Simulation summary

formula  functional  density ρ [g cm⁻³]  energy above the lowest-energy combination of other phases [meV per atom]  E_coh [eV per atom]  total density of states (TDOS) at E_F [per eV per atom]
CsCl-type NbRu  r2SCAN  10.17  98  6.58  1.26